1. paolovite (Pd2Sn), Ga-on-Sn substitution, sublattice concentration 1/8: DFT-r2SCAN substitution energy E_sub -0.34 eV
2. Ga4SiO8 (C2/m), (001) surface, 22.6 Å film: DFT-HSE06 electron affinity (EA) 4.78 eV
3. FeCo2Ge2 (Pmma): DFT-r2SCAN E_form -0.07 eV per atom
4. Ir2P3N (P2_1, no. 4): AM05 harmonic average of the effective mass of holes over crystal directions 0.301 m_0